Sr₂PtNi₃Sb₄ in P4̄m2, neutral Va_Sb center (site 2 of 3), 30 atoms per supercell by DFT-PBEsol -> mean density of states in a window of roughly ±0.4 eV centred on EF 0.591 states/eV per atom
PtAg5 in C2/m by BEEF-vdW -> mean density of states in a window of roughly ±0.4 eV centred on EF 0.317 states/eV per atom
BaPt₄In₆ in I4̄2m by mBEEF -> mean density of states in a window of roughly ±0.4 eV centred on EF 0.338 states/eV per atom
ScNi3PtAu in R3m by r²SCAN+rVV10 -> mean density of states in a window of roughly ±0.4 eV centred on EF 0.867 states/eV per atom
Zr₄N in Pm3̄m, C_N center, substitution level 1/8 by DFT-r2SCAN -> mean density of states in a window of roughly ±0.4 eV centred on EF 0.823 states/eV per atom
MnAu₅Cu in P4/mmm by MS0 -> mean density of states in a window of roughly ±0.4 eV centred on EF 0.245 states/eV per atom, spin polarization near EF -3.95 %, maximum spin magnetic moment on a single atom 4.329 μB
Pd₃Ni₃Sn₂ in Pmmm, neutral Va_Pd center (next to 6 Ni, 2 Pd and 4 Sn), 32 atoms per supercell by DFT-PBEsol -> mean density of states in a window of roughly ±0.4 eV centred on EF 0.730 states/eV per atom
Ca₂CoIn₈ in P4/mmm, neutral Va_In center (site 1 of 3), 33 atoms per supercell by BEEF-vdW -> mean density of states in a window of roughly ±0.4 eV centred on EF 0.534 states/eV per atom
V2Pd in Fd-3m by optB88-vdW -> mean density of states in a window of roughly ±0.4 eV centred on EF 0.956 states/eV per atom
CaNi4Al8 in C2/m, neutral Ni vacancy, 26-atom cell by vdW-DF3-opt2 -> mean density of states in a window of roughly ±0.4 eV centred on EF 0.359 states/eV per atom
Ta₆Nb₂CN₃ in P2/m, neutral Ta_Nb center, 24 atoms per supercell by DFT-r2SCAN -> mean density of states in a window of roughly ±0.4 eV centred on EF 0.396 states/eV per atom
4H-Ag in P6₃/mmc, Mg_Ag center (site 1 of 2), substitution level 1/48 by DFT-HSE06 -> mean density of states in a window of roughly ±0.4 eV centred on EF 0.232 states/eV per atom
Ca₂CoNiN₂ in P4₂/mnm, C_N center, substitution level 1/8 by DFT-PBEsol -> mean density of states in a window of roughly ±0.4 eV centred on EF 0.452 states/eV per atom, spin polarization near EF -2.72 %, M_tot per cell 1.911 μB, maximum spin magnetic moment on a single atom 0.578 μB
L12 PtNi3 in Pm-3m, Zn substituting for Ni, 1 in 24 by DFT-PBEsol -> mean density of states in a window of roughly ±0.4 eV centred on EF 1.469 states/eV per atom, spin polarization near EF -48.60 %, M_tot per cell 17.55 μB, maximum spin magnetic moment on a single atom 0.740 μB
ZrCo₃Ni₃Ge₆ in P31m, neutral Va_Co center, 39 atoms per supercell by DFT-HSE06 -> mean density of states in a window of roughly ±0.4 eV centred on EF 0.353 states/eV per atom
Cs₃KHf₄Te₈ in R3m by HISS -> mean density of states in a window of roughly ±0.4 eV centred on EF 0.396 states/eV per atom, KHfTe₂–CsHfTe₂ mixing energy (R3m endmembers as reference) 7.028 meV per atom
Ta5VSn2 in P-4m2, Nb substituting for V, 1 in 4 by TM -> mean density of states in a window of roughly ±0.4 eV centred on EF 1.043 states/eV per atom
LaNiAl in P21/c, Cd substituting for Al, 1 in 8 by DFT (LDA) -> mean density of states in a window of roughly ±0.4 eV centred on EF 0.634 states/eV per atom
Nb₄GaC₃ in P6₃/mmc by r²SCAN+SOC -> mean density of states in a window of roughly ±0.4 eV centred on EF 0.294 states/eV per atom
CaPtP in P3̄m1, neutral Va_Ca center, 54 atoms per supercell by HSEsol -> mean density of states in a window of roughly ±0.4 eV centred on EF 0.375 states/eV per atom
MgScPt₄Si₂ in Amm2, Pd_Pt center (site 2 of 2), substitution level 1/12 by DFT-r2SCAN -> mean density of states in a window of roughly ±0.4 eV centred on EF 0.291 states/eV per atom
CuAl₇ in P4/mmm, neutral Va_Al center (site 1 of 4), 32 atoms per supercell by DFT-PBEsol -> mean density of states in a window of roughly ±0.4 eV centred on EF 0.388 states/eV per atom
TiNbSi4 in C2/m by r²SCAN+rVV10 -> mean density of states in a window of roughly ±0.4 eV centred on EF 0.386 states/eV per atom
Co₅Pd in P3̄m1 by DFT-r2SCAN -> mean density of states in a window of roughly ±0.4 eV centred on EF 0.772 states/eV per atom, spin polarization near EF -63.39 %, maximum spin magnetic moment on a single atom 2.011 μB
YScSe₂ in R3m, neutral Hᵢ center, 28 atoms per supercell by v2-sregTM -> mean density of states in a window of roughly ±0.4 eV centred on EF 0.474 states/eV per atom
ZrAu₆Ag in C2/m by r²SCAN+D3(BJ)-ATM -> mean density of states in a window of roughly ±0.4 eV centred on EF 0.376 states/eV per atom
Ti2WAl9 in Fmmm by DFT-r2SCAN -> mean density of states in a window of roughly ±0.4 eV centred on EF 0.275 states/eV per atom, TiAl₃–WAl₃ mixing energy (I4/mmm endmembers as reference) -40.84 meV per atom
ordered VCl₁.₅Br₁.₅ in P6̄2m, Ti_V center, dopant: Ti, 25% by DFT (LDA) -> mean density of states in a window of roughly ±0.4 eV centred on EF 0.652 states/eV per atom, spin polarization near EF 66.19 %, M_tot per cell 5.936 μB, maximum spin magnetic moment on a single atom 1.891 μB
Hf2Ti3Rh in R-3m, Co substituting for Rh, 1 in 4 by vdW-DF2 -> mean density of states in a window of roughly ±0.4 eV centred on EF 1.341 states/eV per atom
Nb2V3Al in R-3m by WC -> mean density of states in a window of roughly ±0.4 eV centred on EF 1.114 states/eV per atom
A15 V₃Sn, Mo_V center, dopant: Mo, 4.17% by DFT-PBEsol -> mean density of states in a window of roughly ±0.4 eV centred on EF 1.317 states/eV per atom
TaNbSnTe6 in Cm by rSCAN -> mean density of states in a window of roughly ±0.4 eV centred on EF 0.486 states/eV per atom